Simulation summary

We ran r2SCAN ΔSCF on r2SCAN+rVV10 geometries on a Cl atom (bonded to Si, and to Ru of the surface) of intact adsorbed Si(nPr)Cl3 on O-precovered Ru(0001) (0.25 ML, hcp sites, 2×2) (surface concentration Γ = 0.99 nm⁻²) (remark: its lab check passed, but had no case like this; at best metastable, as a reacted form is lower) and found that its core-level Cl 2p3/2 binding energy (from the Fermi level, calibrated to one measured line) is 200.01 eV.
When a Cl atom (in Cl4Ta; bonded to Ta; one of 2 alike) of the adsorbed product of the step O-H* + TaCl5 → O-TaCl4* + HCl on (1̄11)-oriented monoclinic HfO₂ after surface hydroxylation (2.3 × 10¹⁴ terminal and 2.3 × 10¹⁴ bridging OH groups/cm²) (surface concentration Γ = 0.76 nm⁻²) is calculated with HSE06 ΔSCF on r2SCAN+rVV10 geometries (remark: its lab check passed, but had no case like this; the product may have lower forms), the core-level Cl 2p3/2 binding energy (from the vacuum level of the adsorbate-free surface, calibrated to one measured line) is 203.68 eV.
We ran r2SCAN ΔSCF on r2SCAN+rVV10 geometries on a Cl atom (in Cl2H3HfN2; bonded to Hf; one of 2 alike) of the adsorbed product of the step O-HfCl3* + N2H4 → O-HfCl2(NHNH2)* + HCl (earlier: HfCl4 binds at O-H and loses Cl as HCl) on SiO₂(101) (α-cristobalite, single SiOH: 4.9 nm⁻²) (surface concentration Γ = 0.61 nm⁻²) (remark: its lab check passed, but had no case like this; the product may have lower forms) and found that its core-level Cl 2p3/2 binding energy (from the vacuum level of the adsorbate-free surface, calibrated to one measured line) is 204.47 eV.
When a Cl atom (bonded to 2 Zn of the surface) of reacted MoO2Cl2 (split into ClMoO2 (on Ga and O) and Cl (on Zn)) on bare amorphous InGaZnO4 (coverage 0.86 per nm²) is calculated with HSE06 ΔSCF on r2SCAN+rVV10 geometries (remark: its lab check passed, but had no case like this; one small patch, and a learned potential made the glass; other products may be lower), the core-level Cl 2p3/2 binding energy (from the vacuum level of the adsorbate-free surface, calibrated to one measured line) is 204.68 eV.
We ran RPBE ΔSCF on r2SCAN+rVV10 geometries on a Cl atom (in Cl3MoO; bonded to Mo, and to Ir of the surface; Cl-Mo 2.51 Å, Cl-surface Ir 2.40 Å) of reacted MoOCl4 (split into Cl3MoO (on Ir) and Cl (on Ir)) on bare Ir(111) (coverage 0.98 per nm²) (remark: its lab check passed, but had no case like this; other products may be lower) and found that its core-level Cl 2p3/2 binding energy (from the Fermi level, calibrated to one measured line) is 198.27 eV.
When a Cl atom (in BCl2; bonded to B; accepting an H bond from O; one of 2 alike) of the adsorbed product of the step O-H* + BCl3 → O-BCl2* + HCl on hydroxylated α-Al₂O₃(0001) slab carrying 15.3 bridging OH groups per square nanometer of surface (surface concentration Γ = 0.73 nm⁻²) is calculated with PBEsol ΔSCF on r2SCAN+rVV10 geometries (remark: its lab check passed, but had no case like this; the product may have lower forms), the core-level Cl 2p3/2 binding energy (from the vacuum level of the adsorbate-free surface, calibrated to one measured line) is 204.81 eV.
We ran HSE06 ΔSCF on r2SCAN+rVV10 geometries on a Cl atom (bonded to Si of the surface; one of 2 alike) of reacted MoOCl4 (split into Cl2MoO (on Si) and 2 × Cl (on Si)) on Si(100)-p(2×2) (clean, buckled dimers) (surface concentration Γ = 0.85 nm⁻²) (remark: its lab check passed, but had no case like this; other products may be lower) and found that its core-level Cl 2p3/2 binding energy (from the vacuum level of the adsorbate-free surface, calibrated to one measured line) is 203.95 eV.
When a Cl atom (bonded to 2 Zr of the surface) of the adsorbed product of the step HfCl4 → HfCl3* + Cl* on ZrO₂(1̄11) (monoclinic, clean surface) (surface concentration Γ = 0.75 nm⁻²) is calculated with PBEsol ΔSCF on r2SCAN+rVV10 geometries (remark: its lab check passed, but had no case like this; the product may have lower forms), the core-level Cl 2p3/2 binding energy (from the vacuum level of the adsorbate-free surface, calibrated to one measured line) is 203.24 eV.